Sc-doped wurtzite AlN (33.3% of cations replaced), dopants in full columns along [0001], monodomain state, Al32Sc16N48 cell at its equilibrium lattice parameters by DFT-r2SCAN -> e33 2.31 C m⁻², e31 -0.71 C m⁻², e15 -0.25 C m⁻², e31,f -2.01 C m⁻²